First-principles data

At the PBEsol level, N3Sc2Y in I4/mmm (+1.6% biaxial strain parallel to (001)) shows an out-of-plane strain normal to (001) of -0.746 %. At the PBE level, ordered W0.75Mo0.25B2 in P3m1 (-1.6% uniaxial deformation along [0001]) shows an electronic density of states near the Fermi level (within about 0.4 eV) of 0.271 states/eV per atom, a strain-induced change in total energy of 4.854 meV/atom and an axial stress under uniaxial loading (tensile positive) of -10.39 GPa. According to PBE, AgInTe2 in P-4m2 (+3.6% shear deformation between [001] and [110]) has a strain-induced change in total energy of 2.520 meV/atom and a shearing stress (τ) of 0.681 GPa. At the PBEsol level, C2SiTi in P-4m2 shows an average electron effective mass of 0.50 m0.